With ωB97X-D3(BJ), we obtain for gaseous PdOBr⁺ (triplet, cation of: bromooxopalladium) (remark: a ground state's spin is unsure) a Hirshfeld charge on the Pd atom of 0.78 e, a Hirshfeld charge on the O atom of -0.02 e, a Hirshfeld charge on the Br atom of 0.24 e, a Hirshfeld spin population on the Pd atom of 1.31, a Hirshfeld spin population on the O atom of 1.58 and a Hirshfeld spin population on the Br atom of -0.89. Calculations on gaseous PdO(OH)⁺ (triplet, cation of: hydroxooxopalladium) with ωB97X-D3(BJ) yield a Hirshfeld charge on the Pd atom of 0.85 e, a Hirshfeld charge on the lone O on the central Pd of -0.02 e, a Hirshfeld charge on the hydroxo ligand of 0.16 e, a Hirshfeld spin population on the Pd atom of 1.27, a Hirshfeld spin population on the lone O on the central Pd of 1.57 and a Hirshfeld spin population on the hydroxo ligand of -0.84. Calculations on gaseous Pd(acac)2⁻ (doublet, anion of: bis(acetylacetonato)palladium) with ωB97X-D3(BJ) yield a Hirshfeld charge on the Pd atom of 0.48 e, a Hirshfeld charge on each acetylacetonato ligand of -0.74 e, a Hirshfeld spin population on the Pd atom of 0.82 and a Hirshfeld spin population on each acetylacetonato ligand of 0.09. With ωB97X-D3(BJ), we obtain for gaseous PdO2⁺ (doublet, cation of: palladium dioxide) a Hirshfeld charge on the Pd atom of 0.88 e, a least positive Hirshfeld charge on one O atom of 0.03 e, a most positive Hirshfeld charge on one O atom of 0.09 e, a Hirshfeld spin population on the Pd atom of 1.05, a lowest Hirshfeld spin population on one O atom of -1.67 and a highest Hirshfeld spin population on one O atom of 1.61.